dissociative ionization of gaseous CoH(CO)4 into Co(CO)4 + H⁺ + 2 e⁻ by electron impact
functional: r²SCAN-D4//ωB97X-D3(BJ)
remark: not checked against measurements; the double hybrid and the other functionals disagree
minimum energy thermochemically required for the reaction at 0 K: 16.29 eV